Computed values

formula; symmetry; theory; result
Rb3LiPu2O9; P-3m1; r2SCAN+U; "energy above hull 86 meV/atom; density 6.42 g/cm³"
SbOF; Pbca; r2SCAN+rVV10; "energy above hull 0.0 meV/atom; cohesive energy 4.12 eV/atom; density 5.38 g/cm³; formation energy with spin-orbit coupling -1.932 eV/atom"
KV3O6(SeO3)2; P63; r2SCAN; "energy above hull 0.0 meV/atom; cohesive energy 4.94 eV/atom; density 3.57 g/cm³"
CsPd(SO4)2; C2/m; r2SCAN; "energy above hull 0.0 meV/atom; cohesive energy 4.17 eV/atom; density 3.77 g/cm³"